| compound | space group | method | result |
|---|---|---|---|
| C12H34B12N4 | No. 2 | DFT-HSE06 | calculated Eg (direct) 5.84 eV; calculated band gap with SOC 5.80 eV |
| F6KP | No. 148 | DFT-r2SCAN | calculated Eg (direct) 8.61 eV |
| SrZn(SeO3)2 | P21/c | DFT-r2SCAN | calculated Eg (direct) 4.90 eV |
| C9H19AlN2 | No. 59 | DFT-HSE06 | calculated Eg (direct) 3.28 eV; calculated band gap with SOC 3.25 eV |
| GeAsTe | Pnna | DFT-HSE06 | calculated Eg (direct) 1.62 eV; calculated band gap with SOC 1.53 eV; calculated SOC-corrected minimum direct gap 1.53 eV |
| Cd3Cl2O2 | No. 14 | DFT-HSE06 | calculated Eg (direct) 2.84 eV; calculated band gap with SOC 2.68 eV |
| Cl4H8Si5 | No. 82 | DFT-HSE06 | calculated Eg (direct) 4.68 eV; calculated band gap with SOC 4.68 eV |
| Al2Ba3Cl2O5 | No. 199 | DFT-HSE06 | calculated Eg (direct) 5.87 eV; calculated band gap with SOC 5.85 eV |
| FNa2O2Ti | No. 12 | DFT-HSE06 | calculated Eg (direct) 2.49 eV |
| La2NiO6Pd | No. 148 | DFT-HSE06 | calculated Eg (direct) 2.91 eV |
| C5H7Cl3O | No. 14 | r2SCAN+rVV10 | calculated Eg (direct) 3.91 eV |
| InLaMnSe3 | No. 62 | DFT-HSE06 | calculated Eg (direct) 2.01 eV |
| C7H8N2 | No. 82 | DFT-HSE06 | calculated Eg (direct) 4.63 eV; calculated band gap with SOC 4.62 eV |
| LaSb3Se6 | No. 11 | DFT-HSE06 | calculated Eg (direct) 1.28 eV; calculated band gap with SOC 1.09 eV; calculated SOC-corrected minimum direct gap 1.21 eV |
| Ca2Cl8FePb | No. 10 | r2SCAN+U+rVV10 | calculated Eg (direct) 3.20 eV; calculated band gap with SOC 3.18 eV |
| C22H24Cd2N10O12S2 | No. 2 | DFT-HSE06 | calculated Eg (direct) 4.53 eV; calculated band gap with SOC 4.53 eV |
| RbGeSbO5 | Pna21 | DFT-HSE06 | calculated Eg (direct) 4.31 eV; calculated band gap with SOC 4.31 eV; calculated SOC-corrected minimum direct gap 4.31 eV |
| Rb5Fe3O6 | I-42d | DFT-HSE06 | calculated Eg (direct) 3.38 eV |
| CaFe4O8Ra | No. 162 | r2SCAN+U | calculated Eg (direct) 3.61 eV; calculated band gap with SOC 3.58 eV |
| C17H14ClIO2S | No. 2 | r2SCAN+rVV10 | calculated Eg (direct) 2.77 eV; calculated band gap with SOC 2.70 eV |
| AgCuTe3Zr | No. 12 | DFT-HSE06 | calculated Eg (direct) 0.81 eV; calculated band gap with SOC 0.53 eV; calculated SOC-corrected minimum direct gap 0.68 eV |
| O6RuScSr2 | No. 225 | DFT-HSE06 | calculated Eg (direct) 2.18 eV |
| Tl2H2Te | R-3m | DFT-HSE06 | calculated Eg (direct) 1.47 eV; calculated band gap with SOC 0.20 eV; calculated SOC-corrected minimum direct gap 1.01 eV |
| Rb3SrPu2O9 | Cm | DFT-r2SCAN | calculated Eg (direct) 0.81 eV; calculated band gap with SOC 0.56 eV |